Computed values

We ran r²SCAN+rVV10 on ReNi₂ (space group Cmcm) and found that its electronic DOS in a window of about ±0.2 eV centered on the Fermi energy is 0.670 states/eV per atom.